DFT results

Task: estimate the HSE06 + spin-orbit coupling result for n-type conduction in STO (Imma).
Answer: highest power factor over relaxation time (300 K) 24 ×10¹⁰ W/(m K² s), highest power factor over relaxation time (600 K) 67 ×10¹⁰ W/(m K² s) and highest power factor over relaxation time (900 K) 110 ×10¹⁰ W/(m K² s)

Q: What does r²SCAN + spin-orbit coupling give for free holes in carbon (R-3m) (remark: The undoped crystal's own electrons and holes change the coefficient by 10 μV/K or more up to 10²⁰ per cm³ at 300 K, up to 10²⁰ at 600 K and up to 10²⁰ at 900 K, and the second set's often at heavier doping and lower temperature too. Those values, of which some even have their sign reversed, hang on the overlap, and on giving electrons and holes the same relaxation time. r2SCAN can close a real gap. HSE06 gives these bands no gap)?
A: The highest power factor over relaxation time (300 K) is 8.7 ×10¹⁰ W/(m K² s), the highest power factor over relaxation time (600 K) is 14 ×10¹⁰ W/(m K² s) and the highest power factor over relaxation time (900 K) is 26 ×10¹⁰ W/(m K² s).

Task: estimate the r²SCAN + spin-orbit coupling result for n-type conduction in Al(SO4)F (C2/c).
Answer: highest power factor over relaxation time (300 K) 3.0 ×10¹⁰ W/(m K² s), highest power factor over relaxation time (600 K) 8.4 ×10¹⁰ W/(m K² s) and highest power factor over relaxation time (900 K) 15 ×10¹⁰ W/(m K² s)

Task: estimate the r²SCAN + spin-orbit coupling result for n-type conduction in caesium trifluoromethoxide (P2_1/c).
Answer: highest power factor over relaxation time (300 K) 3.1 ×10¹⁰ W/(m K² s), highest power factor over relaxation time (600 K) 8.5 ×10¹⁰ W/(m K² s) and highest power factor over relaxation time (900 K) 16 ×10¹⁰ W/(m K² s)

Task: estimate the HSE06 + spin-orbit coupling result for free holes in Sr2CaSnSe4 (P2/m).
Answer: highest power factor over relaxation time (with a coefficient of at least 100 microvolt per K, 300 K) 7.0 ×10¹⁰ W/(m K² s)

Task: estimate the r²SCAN + spin-orbit coupling result for holes in LiInS2 (Pna21).
Answer: highest power factor over relaxation time (300 K) 12 ×10¹⁰ W/(m K² s), highest power factor over relaxation time (600 K) 29 ×10¹⁰ W/(m K² s) and highest power factor over relaxation time (900 K) 39 ×10¹⁰ W/(m K² s)

Q: What does r²SCAN + spin-orbit coupling give for free holes in MgAlON (Pca2_1)?
A: The highest power factor over relaxation time (300 K) is 10 ×10¹⁰ W/(m K² s), the highest power factor over relaxation time (600 K) is 17 ×10¹⁰ W/(m K² s) and the highest power factor over relaxation time (900 K) is 23 ×10¹⁰ W/(m K² s).

Q: What does r²SCAN + spin-orbit coupling give for free holes in RbSbO2 (C2/c)?
A: The highest power factor over relaxation time (300 K) is 19 ×10¹⁰ W/(m K² s), the highest power factor over relaxation time (600 K) is 30 ×10¹⁰ W/(m K² s) and the highest power factor over relaxation time (900 K) is 36 ×10¹⁰ W/(m K² s).

Task: estimate the r²SCAN + spin-orbit coupling result for n-type conduction in Nb3S5 (P1) (remark: The undoped crystal's own electrons and holes change the coefficient by 10 μV/K or more up to 10²¹ per cm³ at 300 K, up to 10²¹ at 600 K and up to 10²¹ at 900 K, and the second set's often at heavier doping and lower temperature too. Those values, of which some even have their sign reversed, hang on the overlap, and on giving electrons and holes the same relaxation time. r2SCAN can close a real gap. HSE06 gives these bands no gap).
Answer: highest power factor over relaxation time (300 K) 2.0 ×10¹⁰ W/(m K² s) and highest power factor over relaxation time (600 K) 0.19 ×10¹⁰ W/(m K² s)

Task: estimate the r²SCAN + spin-orbit coupling result for n-type conduction in CuCdAlTe3 (Cm).
Answer: highest power factor over relaxation time (with a coefficient of at least 100 microvolt per K, 300 K) 1.8 ×10¹⁰ W/(m K² s)

Task: estimate the r²SCAN + spin-orbit coupling result for n-type conduction in Cu2CdSiS4 (I-42m).
Answer: highest power factor over relaxation time (300 K) 1.9 ×10¹⁰ W/(m K² s), highest power factor over relaxation time (600 K) 5.1 ×10¹⁰ W/(m K² s) and highest power factor over relaxation time (900 K) 15 ×10¹⁰ W/(m K² s)

Task: estimate the HSE06 + spin-orbit coupling result for free holes in Ba3Ge6O12N2 (P-3).
Answer: highest power factor over relaxation time (300 K) 11 ×10¹⁰ W/(m K² s), highest power factor over relaxation time (600 K) 14 ×10¹⁰ W/(m K² s) and highest power factor over relaxation time (900 K) 13 ×10¹⁰ W/(m K² s)